* diffusion of the pair of substitutional C and a vacancy on N sites along the Σ5 (310)[001] symmetric tilt grain boundary in rock-salt TiN: r2SCAN (remark: not checked against measurements) migration barrier (along [001]) 3.37 eV, migration barrier (along [1-30]) 3.52 eV, migration barrier in the easiest direction minus the bulk's -1.18 eV, migration barrier in the easiest direction minus the bulk's, plus the segregation energy -1.69 eV
* 3C-SiC (F-43m), boron incorporated on the carbon sublattice neighboring boron incorporated on the carbon sublattice, 3C polytype, charge +1, spin 1/2, about Cs symmetry, nucleus: B with 4 Si at 1.94 to 2.14 Å, part of the defect and with the most spin, mean of 2 alike: r²SCAN on HSE06 geometries (remark: probably depends on the cell's size) quadrupole coupling eQVzz/h of ¹¹B 2.76 MHz, net spin on the atom (in its Voronoi cell) 0.102 electrons